Pt3Ag [I4/mmm, no. 139], Pb on the Ag site, Pb doping level: 20% by r2SCAN → density of states within about 0.4 eV of the Fermi level 1.024 states/eV per atom
Hf4SnC2Bi [P-6m2, no. 187], neutral O at an interstitial site, cell size N_atoms = 32 by rev-vdW-DF2 → density of states within about 0.4 eV of the Fermi level 0.374 states/eV per atom
Y3CoNi2 [P4/mmm, no. 123], neutral antisite Co on the Y sublattice (next to 8 Ni), cell size N_atoms = 24 by BEEF-vdW → density of states within about 0.4 eV of the Fermi level 0.783 states/eV per atom
Mg3Ag4Al [I4/mmm, no. 139], Au on the Mg site (14-fold site), Au doping level: 3.7% by PBEsol → density of states within about 0.4 eV of the Fermi level 0.231 states/eV per atom
Sc8Te [P-62m, no. 189] by r2SCAN → density of states within about 0.4 eV of the Fermi level 1.036 states/eV per atom
ordered RuGe0.5Sn0.5 [P4/mmm, no. 123] by HISS → density of states within about 0.4 eV of the Fermi level 0.148 states/eV per atom
SrCa5Ag6 [P2/m, no. 10], neutral Ca vacancy (site 2 of 3), cell size N_atoms = 24 by OFR2 → density of states within about 0.4 eV of the Fermi level 0.596 states/eV per atom
Zr4AlAs [P4/mcc, no. 124] by revTPSS → density of states within about 0.4 eV of the Fermi level 0.669 states/eV per atom
Co5IrPd6 [Cm, no. 8], long dopant–dopant distance by r2SCAN+rVV10 → density of states within about 0.4 eV of the Fermi level 0.813 states/eV per atom, spin polarisation near the Fermi level -55.50 %, net spin moment of the cell 26.34 μB, largest spin moment on one atom 2.225 μB
PdNiGe [P4/nmm, no. 129] by HSE06 → density of states within about 0.4 eV of the Fermi level 0.139 states/eV per atom
HfZr2CN2 [I4/mmm, no. 139], P on the C site, substituted fraction x = 1/5 by rev-vdW-DF2 → density of states within about 0.4 eV of the Fermi level 0.292 states/eV per atom
Cu3AsSe4 [I-42m], Ir substituting for Cu (site 2 of 2), 1 in 12 by N12 → density of states within about 0.4 eV of the Fermi level 0.393 states/eV per atom
MoNi5 [Cmmm], Pd substituting for Ni (site 3 of 3), 1 in 30 by HSE03 → density of states within about 0.4 eV of the Fermi level 0.664 states/eV per atom
HfNbAu [P4/nmm, no. 129], neutral antisite Hf on the Au sublattice, cell size N_atoms = 24 by r2SCAN → density of states within about 0.4 eV of the Fermi level 0.802 states/eV per atom
TaW2Mo4 [I4mm, no. 107], neutral W vacancy (8-fold site), cell size N_atoms = 35 by rev-vdW-DF2 → density of states within about 0.4 eV of the Fermi level 0.601 states/eV per atom
Ga2Al2N3P [R3m, no. 160], neutral N vacancy (site 3 of 3), cell size N_atoms = 32 by PBEsol → density of states within about 0.4 eV of the Fermi level 0.170 states/eV per atom